DFT results

According to harmonic transition-state theory on r2SCAN+rVV10//rev-vdW-DF2, SiCl2* → SiCl* + Cl* on Mo(110) precovered with 14.3 Si/nm² (surface cell area 1.12 nm²) (remark: the same calculation in rev-vdW-DF2 missed its lab check on clean surfaces' barriers; the surface itself rearranges; the layer rearranges into a higher form than its reference, and a lower one may exist) has a log10 k_fwd (s⁻¹) at 200 °C of 6.0, a log10 k_fwd (s⁻¹) at 300 °C of 7.2 and a log10 k_fwd (s⁻¹) at 400 °C of 8.0.
According to harmonic transition-state theory on optB88-vdW//rev-vdW-DF2, the reaction CH3CH2CH2C* → CH3CH2CHC* + H* on Ru(10-15) (remark: the same calculation in rev-vdW-DF2 missed its lab check on barriers) has a log10 k_fwd (s⁻¹) at 200 °C of 8.5, a log10 k_fwd (s⁻¹) at 300 °C of 9.3, a log10 k_fwd (s⁻¹) at 400 °C of 9.8 and a log10 kb (s⁻¹ per site, unit coverages) at 300 °C of 5.2.